When a surface Cu atom (bonded to O; 1.1 Å below the adsorbate-free surface's top heavy atom; one of 4 alike) beside reacted 1,3-dimethylimidazol-2-ylidene (turned into C5H8N2O (with O from the slab, with no bond to the surface)) on bare Cu2O(111) (coverage 0.81 per nm²) is calculated with r2SCAN ΔSCF on r2SCAN+rVV10 geometries (remark: its lab check passed, but had no case like this; another termination may be more stable; the surface is metastable, as it has a lower form; includes a rearrangement of the slab; other products may be lower; less sure for a transition metal in a compound), the ΔBE(Cu 2p3/2) vs. the substrate peak is 0.18 eV, the initial-state term of ΔEB(Cu 2p3/2) relative to the substrate line is 0.14 eV and the Cu 2p3/2 core-level shift from the substrate line (final-state part only) is 0.04 eV.